Computed values

Calculations on an oxygen divacancy in hafnia (space group Pca2_1) (charge -1, spin 1/2, on the O site with 4 Hf at a mean 2.18 Å and the O site with 4 Hf at a mean 2.18 Å, about C1 symmetry, nucleus: Hf with 6 O at 2.09 to 2.33 Å, 3.39 Å from the atom with the most spin) with DD-PBE0 on HSE06 geometries (remark: this charge is never the stable one; the electron may be partly the host's own) yield a net spin within the atom's Voronoi cell of 0.087 electrons. Calculations on an O atom (bonded to 4 In at 2.09 to 2.48 Å) in amorphous In-Ga oxide (In:Ga = 3:1) (defect-free, quenched sample 4) with LAK on r²SCAN geometries (remark: such values missed their lab check; a learned potential made the glass) yield an oxygen-17 quadrupolar coupling C_Q of 3.20 MHz. Calculations on V_O defect in the interface region of Si4O5N2 on Si(001) (0.3 Å into the amorphous Si4O5N2 from interface 1, total charge 0, reaction: Si-Si + NH3 → Si-NH2 + H-Si) with r2SCAN (remark: one path at one site in one model; an end point may not be fully relaxed; more than one step, with one saddle converged; not checked against measurements) yield an activation barrier in the forward direction of 2.04 eV and a reverse reaction barrier of 2.74 eV. Calculations on a Ga dangling bond back-bonded to three N atoms near the interface of SiO2 on the polar faces of Al0.25Ga0.75N (0.6 Å into the Al0.25Ga0.75N from interface 1, the metal face, (0001), of Al0.25Ga0.75N against SiO2, total charge 0, reaction: Ga• + HCl → Ga-Cl + H) with LC-ωPBE (remark: one path at one site in one model; the released atom ends up bonded, not free; an end point may not be fully relaxed; may include a change elsewhere in the stack; more than one step, with one saddle converged; the path dips below its start; not checked against measurements) yield an activation barrier in the forward direction of 0.37 eV.